DFT results

BLYP predicts that Ge substituting for Sn in L12 Pt3Sn [Pm-3m] (1-in-8 replacement) has an average DOS within approximately ±0.4 eV of the Fermi level of 0.344 states/eV per atom. r2SCAN+SOC gives ScHfZr2 [Pnma] an average DOS within approximately ±0.4 eV of the Fermi level of 0.926 states/eV per atom.